{"compound": "TiMnRh2", "space_group": "Fm-3m", "method": "r2SCAN+rVV10", "mass per unit volume [g cm⁻³]": 9.03, "energy relative to competing phases [meV per atom]": -46, "cohesion energy [eV per atom]": 5.76, "Fermi-level density of states [per eV per atom]": 0.29}
{"compound": "MnNaSe2", "space_group": "P3m1", "method": "r2SCAN", "mass per unit volume [g cm⁻³]": 3.92, "energy relative to competing phases [meV per atom]": 179, "cohesion energy [eV per atom]": 3.17, "Fermi-level density of states [per eV per atom]": 0.37}
{"compound": "Sn2Cs2O3", "space_group": "R-3m", "method": "r2SCAN+rVV10", "mass per unit volume [g cm⁻³]": 5.16, "energy relative to competing phases [meV per atom]": 16, "cohesion energy [eV per atom]": 4.05, "experiment": "Sn2Cs2O3 (orthorhombic, Pnma): density = 4.84 g/cm³"}
{"compound": "Ca3Cu4", "space_group": "R-3m", "method": "r2SCAN", "mass per unit volume [g cm⁻³]": 3.79, "energy relative to competing phases [meV per atom]": 20, "cohesion energy [eV per atom]": 3.21, "Fermi-level density of states [per eV per atom]": 0.45}
{"compound": "VBaLiS4", "space_group": "P4/nbm", "method": "PBE", "mass per unit volume [g cm⁻³]": 2.77, "cohesion energy [eV per atom]": 4.37}
{"compound": "K2SnF6 (potassium hexafluorostannate(IV))", "space_group": "P21/c", "method": "r2SCAN", "mass per unit volume [g cm⁻³]": 2.89, "energy relative to competing phases [meV per atom]": 21, "cohesion energy [eV per atom]": 4.11}
{"compound": "IrRuHf2", "space_group": "Fm-3m", "method": "r2SCAN", "mass per unit volume [g cm⁻³]": 15.73, "energy relative to competing phases [meV per atom]": 62, "cohesion energy [eV per atom]": 7.43, "Fermi-level density of states [per eV per atom]": 0.53}
{"compound": "PNH3I3", "space_group": "Cm", "method": "optB86b-vdW", "mass per unit volume [g cm⁻³]": 3.99, "energy relative to competing phases [meV per atom]": 71}
{"compound": "ThI3F", "space_group": "Cmc21", "method": "r2SCAN+rVV10", "mass per unit volume [g cm⁻³]": 5.83, "cohesion energy [eV per atom]": 4.41}
{"compound": "ThAs2O7", "space_group": "P63/mmc", "method": "PBE", "mass per unit volume [g cm⁻³]": 3.66, "cohesion energy [eV per atom]": 5.41, "experiment": "ThAs2O7 (α, cubic, Pa-3): density = 4.47 g/cm³ (X-ray density, X-ray diffraction)"}
{"compound": "HgAgTlTe2", "space_group": "Cmc21", "method": "r2SCAN+rVV10", "mass per unit volume [g cm⁻³]": 8.13, "energy relative to competing phases [meV per atom]": 28, "cohesion energy [eV per atom]": 2.44}
{"compound": "InRbO", "space_group": "C2/m", "method": "vdW-DF3-opt2", "mass per unit volume [g cm⁻³]": 4.87, "energy relative to competing phases [meV per atom]": -7}
{"compound": "Ni2Co2CeSi", "space_group": "Cmmm", "method": "r2SCAN", "mass per unit volume [g cm⁻³]": 8.37, "energy relative to competing phases [meV per atom]": 65, "cohesion energy [eV per atom]": 4.94, "Fermi-level density of states [per eV per atom]": 0.72}
{"compound": "CsCoO2", "space_group": "Fdd2", "method": "r2SCAN+U", "mass per unit volume [g cm⁻³]": 5.18}
{"compound": "AgS", "space_group": "C2/m", "method": "r2SCAN+D4", "mass per unit volume [g cm⁻³]": 5.57, "energy relative to competing phases [meV per atom]": 71}
{"compound": "IrOsW", "space_group": "Pnma", "method": "PBE", "mass per unit volume [g cm⁻³]": 20.99, "cohesion energy [eV per atom]": 8.18, "Fermi-level density of states [per eV per atom]": 0.59}